{"formula": "CaCu2In", "sg": "Pmma", "case": "(001) surface, 21.5 Å film", "xc": "HSE06 hybrid DFT", "density of states within about 0.2 eV of the Fermi level [states/eV per atom]": 0.386}